Calculated properties

Mo₄V₃ (space group No. 148), Hf at the Mo position (next to 2 Mo and 6 V), 1 in 16 by hybrid DFT (HSE06) -> substitutional energy 1.04 eV
CoGaV₂ (space group No. 123), Al at the Co position, 1 in 8 by r2SCAN+rVV10 (remark: doubtful: it includes the strain energy of another functional's geometry) -> substitutional energy -1.99 eV